Computed values

When a substitutional Hf impurity at the Ga site (Hf_Ga) in zinc blende GaSb in F-43m is calculated with DD-RSH-CAM, the minimum Hf–Sb interatomic distance in charge state +1 is 2.76 angstrom, the displacement of Hf from the lattice site in charge state +1 is 0.19 angstrom, the minimum Hf–Ga interatomic distance in charge state 0 is 2.81 angstrom, the displacement of Hf from the lattice site in charge state 0 is 2.44 angstrom, the minimum Hf–Ga interatomic distance in charge state -1 is 2.79 angstrom and the displacement of Hf from the lattice site in charge state -1 is 2.47 angstrom.